Computed values

* adsorbed O atom on Br-precovered Mo(110), Br precoverage 6.2 × 10¹⁴ cm⁻², simulation cell of 1.12 nm² in the surface plane: RPBE//rev-vdW-DF2 (remark: the same calculation in rev-vdW-DF2 missed its lab check on clean surfaces) formation energy relative to H2O(g) and H2(g) -1.14 eV, ΔΔE_ads vs. clean surface (positive = weaker binding) 0.27 eV
* O at an interstitial site in amorphous InGaZnO4 formed by cooling at 3 K/ps, local structure when q = 0: peroxide unit, O–Ga/O–In = 1.92/2.22 Å for one O and 1.94/2.14 Å for the other, EC − EF = 0, energy referred to ½O2: HSE06 hybrid DFT (remark: a learned potential made the glass; not checked against measurements, and a related check on crystals missed; one site in one model) formation energy in charge state 0 0.81 eV, formation energy in charge state -2 -0.44 eV